TmAgSe2 in P-421m
functional: SevenNet-0 (machine-learned potential)
ΔEf: -1.21 eV/atom

LaTiPt2Ge2 in P-3m1, #164
functional: BLYP
remark: doubtful: it includes the strain energy of another functional's geometry
ΔEf: -0.85 eV/atom

In3AlSb2As2 in P3m1, #156
functional: MS0
ΔEf: -0.22 eV/atom

AmSb (americium antimonide) in R-3m, #166
functional: DFT-LDA
ΔEf: -0.81 eV/atom

PtAgCuAl in Pmmm, #47
functional: rev-vdW-DF2
ΔEf: -0.36 eV/atom

ordered SrSn0.75Si0.25 in Pmm2, #25
functional: DFT-LDA
remark: doubtful: it includes the strain energy of another functional's geometry
ΔEf: -0.72 eV/atom

TaVNi4 in Pmmn, #59
functional: HSE06 hybrid DFT
remark: doubtful: it includes the strain energy of another functional's geometry
ΔEf: -0.22 eV/atom

ordered GeS0.75Se0.25 in Pmm2, #25
functional: DFT-LDA
remark: doubtful: it includes the strain energy of another functional's geometry
ΔEf: -0.30 eV/atom